Calculated properties

[harmonic transition-state theory on optB88-vdW//rev-vdW-DF2] the reaction Ru(cymene)(chd)* → Ru(cymene)* + chd* on Ru(0001) precovered with 5.0 H per nm², 1.59 nm² cell, chd: 1,3-cyclohexadiene, cymene: p-cymene (remark: the same calculation in rev-vdW-DF2 missed its lab check on clean surfaces' barriers; the search may have missed a lower arrangement of the layer; the path may rise further; any barrier to entering the layer is left out; only an estimate, as no saddle converged; may be too fast, as any rise to the separated fragments isn't counted): log10(reaction probability per collision from the gas) at 300 °C, site blocking by the layer ignored = -0.4
[harmonic transition-state theory on RPBE//rev-vdW-DF2] surface reaction MoO₂Br₂_ads → MoO₂Br_ads + Br_ads on Mo(110) with 10.7 × 10¹⁴ cm⁻² of preadsorbed Si, 1.12 nm² cell (remark: no saddle, as the path falls straight to the products; may be too fast, as any rise to the separated fragments isn't counted): log10 of the probability of reaction per surface impingement from the gas at 300 °C = -0.6
[harmonic transition-state theory on r²SCAN+rVV10//rev-vdW-DF2] Me-amd ligand loss from AlH₂(Me-amd)* to give AlH₂* and Me-amd* on the (111) surface of iridium, Me-amd: N,N'-dimethylacetamidinate (remark: the same calculation in rev-vdW-DF2 missed its lab check on barriers): log10 of the probability of reaction per surface impingement from the gas at 300 °C = 0.0
[harmonic transition-state theory on RPBE//rev-vdW-DF2] decomposition of adsorbed SiH₃Cl to adsorbed SiH₂Cl and adsorbed H on silicon-terminated C54 TiSi₂(111) with 10.3 preadsorbed chlorine atoms per square nanometer, 1.36 nm² cell (remark: the layer has a lower arrangement that the search missed; the surface itself rearranges; counts from the reactant's rearranged layer; the top may be too high, as its layer is in a higher form than the reactant's; may include a further rebuilding of the surface): log10(reaction probability per collision from the gas) at 300 °C, site blocking by the layer ignored = -22.4
[harmonic transition-state theory on RPBE//rev-vdW-DF2] the reaction SiCl2I2* → SiClI2* + Cl* on Si-terminated hexagonal MoSi2(10-11) (remark: an earlier saddle may be higher): log10 of the probability of reaction per surface impingement from the gas at 300 °C = -14.2
[harmonic transition-state theory on rev-vdW-DF2] reaction Al(iPr-amd)I2* → Al(iPr-amd)I* + I* on Al/Co-terminated CoAl(110), iPr-amd: N,N'-diisopropylacetamidinate (remark: this method missed its lab check on barriers; the program warned about an electronic state): log10 of the probability of reaction per surface impingement from the gas at 300 °C = 0.0
[harmonic transition-state theory on RPBE//rev-vdW-DF2] the reaction CH4* → CH3* + H* on Hf/N-terminated HfN(100): log10 of the probability of reaction per surface impingement from the gas at 300 °C = -14.7
[harmonic transition-state theory on RPBE//rev-vdW-DF2] reaction Cu(dmap)2* → Cu(dmap)* + dmap* on Al-terminated θ-CuAl2(001) precovered with 1.6 dmap per nm², 1.83 nm² cell, dmap: 1-dimethylamino-2-propoxide (remark: the surface itself rearranges; the layer rearranges into a higher form than its reference, and a lower one may exist; the barrier may be far too high, as the top wasn't joined to the reactant; no saddle, as the path falls straight to the products; may be too fast, as any rise to the separated fragments isn't counted): log10(reaction probability per collision from the gas) at 300 °C, site blocking by the layer ignored = -15.4
[harmonic transition-state theory on RPBE//rev-vdW-DF2] reaction Ni(tmeda)Cl2* → Ni(CH3N(CH2)CH2CH2N(CH3)CH3)Cl2* + H* on Ni/Si-terminated NiSi(111) precovered with 2.6 Si per nm², 1.54 nm² cell, tmeda: tetramethylethylenediamine (remark: may be too fast, as any rise to the separated fragments isn't counted; may be bound too weakly, as this method favours another spin): log10 of the probability of reaction per surface impingement from the gas at 300 °C = -17.5
[harmonic transition-state theory on RPBE//rev-vdW-DF2] the reaction Al(CH3CH(CH2)CH3)3* → Al(CH3CH(CH2)CH3)2* + CH3CH(CH2)CH3* on Al/Ni-terminated NiAl(110) precovered with 12.2 Al per nm², 1.64 nm² cell (remark: may be too fast, as any rise to the separated fragments isn't counted): log10 of the probability of reaction per surface impingement from the gas at 300 °C = -11.1
[harmonic transition-state theory on r²SCAN+rVV10//rev-vdW-DF2] the reaction RhCl(CO)2* → RhCl(CO)* + CO* on Rh(111) precovered with 9.9 Si per nm², 1.01 nm² cell (remark: the same calculation in rev-vdW-DF2 missed its lab check on clean surfaces' barriers; the slab's lower magnetic state isn't used; may be too fast, as any rise to the separated fragments isn't counted): log10 of the probability of reaction per surface impingement from the gas at 300 °C = 0.0
[harmonic transition-state theory on r²SCAN+rVV10//rev-vdW-DF2] AlCl₂I* → AlClI* + Cl* on Al/Rh-terminated RhAl(110) (remark: the same calculation in rev-vdW-DF2 missed its lab check on barriers; the saddle has no imaginary mode on a rigid slab): log10 of the probability of reaction per surface impingement from the gas at 300 °C = 0.0